Calculated properties

Task: estimate the HSE06 result for moctezumite (PbUTe2O8).
Answer: calculated lowest direct bandgap 3.51 eV, calculated Eg (with SOC) 3.27 eV and calculated smallest direct gap including spin–orbit coupling (SOC) 3.34 eV

Task: estimate the HSE06 result for KFeNpN3 (P-1).
Answer: calculated lowest direct bandgap 0.98 eV

Q: What does HSE06 give for Cu4O(PO4)2 (P-1)?
A: The calculated lowest direct bandgap is 3.84 eV.

Task: estimate the HSE06 result for BaTmAuTe3 (Cmcm) (remark: 4f levels left out).
Answer: calculated lowest direct bandgap 1.46 eV, calculated Eg (with SOC) 0.98 eV and calculated smallest direct gap including spin–orbit coupling (SOC) 1.29 eV